formula & space group & system & functional & net spin moment [Bohr magnetons per atom] \\
\hline
PdFe$_3$Li$_3$O$_8$ & R$\bar{3}$m, No. 166 & -0.8% biaxial strain in the (0001) plane & GGA-PBEsol & 0.97 \\